{"compound": "bond scission of adsorbed SiBr4 that gives SiBr3* and Br* on molybdenum (321)", "method": "rev-vdW-DF2", "remark": "this method missed its lab check; it probably has a faster way to split; no saddle, as the path falls straight to the products; a reactant or product has no intact minimum", "highest energy on the proposed pathway, relative to the vapour-phase reactant [eV]": -2.51}
{"compound": "reaction H2* → 2 H* on N-terminated ε-TaN(10-11)", "method": "r²SCAN+rVV10//rev-vdW-DF2", "remark": "the same calculation in rev-vdW-DF2 missed its lab check; it probably has a faster way to split; no saddle, as the path falls straight to the products; a reactant or product has no intact minimum", "highest energy on the proposed pathway, relative to the vapour-phase reactant [eV]": -0.69}